Computed values

| crystal | space group | case | theory | remark | E_f [eV per atom] |
|---|---|---|---|---|---|
| Hg4SSeTe2 | P-42m | - | r2SCAN | doubtful | -0.18 |
| Zr2Au2In | P4/mbm, tetragonal | - | PBEsol | - | -0.55 |
| ZrSnSe4 | P-4m2, tetragonal | - | PW91 | doubtful: it includes the strain energy of another functional's geometry | -0.65 |
| NaScW2O8 | I-4, tetragonal | - | PBE | - | -2.40 |
| RuCoPdSi6 | Imm2, orthorhombic | - | PBEsol | - | -0.40 |
| NbZr2O6 | I4/mmm, tetragonal | - | PBE | - | -3.02 |
| PtNi2GeSi2 | Pm, monoclinic | - | AM05 | doubtful: it includes the strain energy of another functional's geometry | -0.47 |
| WMoSe3Te | - | 2D sheet | PBEsol | - | -0.52 |